Task: estimate the PET-OMat-S (machine-learned potential) result for rhombohedral BaTl2As2 (#166).
Answer: E_form -0.41 eV per atom

Task: estimate the DFT (PBEsol) result for ScNb2Al4 (I4/mmm).
Answer: electronic density of states near the Fermi level (within about 0.2 eV) 0.476 states/eV per atom, G_VRH 80.03 GPa, Young's modulus (Voigt–Reuss–Hill average) 197.1 GPa, elastic stiffness coefficient c11 205.4 GPa, elastic stiffness coefficient c12 97.67 GPa and elastic stiffness coefficient c13 72.90 GPa

Q: What does SevenNet-0 (machine-learned potential) give for orthorhombic Pb3GeSn2S2Se4 (#38)?
A: The atomic volume is 27.6 Å^3/atom.

Q: What does BLYP give for cubic IrPtSi (#216) (remark: without LO-TO splitting)?
A: The highest optical phonon frequency at Γ is 322 1/cm.